[the study of doping limits (r²SCAN+rVV10, against HSE06's band edges)] Se1 Te2 Zn3 (P3m1, No. 156): p-type doping limit above the VBM = -0.69 eV, n-type Fermi-level pinning position below the conduction band edge = -0.09 eV
[the study of doping limits (r²SCAN+rVV10, against HSE06's band edges)] Ga1 I1 Se3 Zn2 (P1, No. 1): p-type doping limit above the VBM = 0.62 eV, n-type Fermi-level pinning position below the conduction band edge = 1.08 eV, lesser of the p-type doping limit above E_V and the n-type doping limit below E_C = 0.62 eV
[the study of doping limits (r²SCAN, against HSE06's band edges)] Sr2ZnO2Cl2 (I4/mmm): p-type doping limit above the VBM = -0.39 eV, n-type Fermi-level pinning position below the conduction band edge = 1.15 eV
[the study of doping limits (r²SCAN, against HSE06's band edges)] Au1 Ba1 Te3 Y1 (Cmcm, No. 63): p-type doping limit above the VBM = -0.42 eV, n-type Fermi-level pinning position below the conduction band edge = 0.67 eV
[the study of doping limits (r²SCAN+rVV10, against HSE06's band edges)] Br1 Lu1 Te1 (Pmmn, No. 59): p-type doping limit above the VBM = -0.13 eV, n-type Fermi-level pinning position below the conduction band edge = -0.76 eV
[the study of doping limits (r²SCAN+rVV10, against HSE06's band edges)] Cu1 In1 S4 Sn1 (Imma, No. 74): p-type doping limit above the VBM = 0.63 eV, n-type Fermi-level pinning position below the conduction band edge = -0.23 eV
[the study of doping limits (r²SCAN, against HSE06's band edges)] La1 Lu1 Se3 (Cmcm, No. 63): p-type doping limit above the VBM = -0.70 eV, n-type Fermi-level pinning position below the conduction band edge = -1.37 eV, larger of the doping-limit offsets E_C − E_lim(n) and E_lim(p) − E_V = -0.70 eV
[the study of doping limits (r²SCAN, against HSE06's band edges)] Cs2 H4 Mg1 (I4/mmm, No. 139): p-type doping limit above the VBM = 2.21 eV, n-type Fermi-level pinning position below the conduction band edge = 0.19 eV